Calculated properties

r2SCAN+rVV10 run on triclinic Sb(N₃)₃ (P1̄, no. 2) finished: energy separation between the two highest valence bands = 0.75 eV
r2SCAN+SOC run on cubic LiTiCoSn (F4̄3m, no. 216) finished: r2SCAN Eg w/ SOC = 1.14 eV